Computed values

Q: What does GGA-PBEsol give for a P-for-O substitution (P_O) (site 4 of 4) in beta-lithium orthotantalate (space group C2/c, No. 15) (1 in 16)?
A: The substitution energy is 7.46 eV.

Q: What does GGA-PBEsol give for the LaIrO4 (001) surface (space group P21/c, No. 14) (11.1 Å film)?
A: The calculated band gap is 0.00 eV.

Task: estimate the HSE result for a neutral Ga-on-Y antisite in Y2PtCu4Ga3 (space group P-4m2) (30-atom cell).
Answer: density of states within about 0.4 eV of the Fermi level 0.383 states/eV per atom

Q: What does r2SCAN+SOC give for a Mo-for-Ti substitution (Mo_Ti) in Zr2TiGa2 (space group C2/m, No. 12) (1 in 7) (remark: doubtful: it includes the strain energy of another functional's geometry)?
A: The substitution energy is 0.54 eV.